Computed values

Within rev-vdW-DF2, the reaction Ru(PhEt)(chd)* → Ru(chd)* + PhEt* on Ru(0001) precovered with 0.6 PhEt per nm² (1.59 nm² cell, PhEt: ethylbenzene, chd: 1,3-cyclohexadiene) (remark: this method missed its lab check on clean surfaces' barriers; the clean surface's value is doubtful; DFT didn't follow the whole path) is found to have a TS energy shift, covered minus clean surface, gas-referenced of -0.12 eV.